Calculated properties

[HSE06] rhombohedral lanthanum aluminate, calcium–strontium complex (Ca_La–Sr_La): binding energy (positive if they attract) (Ca_La(-1) + Sr_La(-1) → Ca_La–Sr_La(-2)) = -0.15 eV